Calculated properties

CdSe (space group F-43m) (in shear on (111) along [11-2], other stresses relaxed) was studied in r2SCAN, where its separation of the cadmium–selenium neighbours most extended by the load when sheared to 17.5% strain equals 2.668 Å, its separation of the cadmium–selenium neighbours most extended by the load when sheared to 21% strain equals 2.672 Å, its separation of the cadmium–selenium neighbours most extended by the load when sheared to 24.5% strain equals 2.676 Å, its separation of the cadmium–selenium neighbours most extended by the load when sheared to 28% strain equals 2.681 Å, its separation of the cadmium–selenium neighbours most extended by the load when sheared to 31.5% strain equals 2.687 Å and its separation of the cadmium–selenium neighbours most extended by the load when sheared to 35% strain equals 2.694 Å.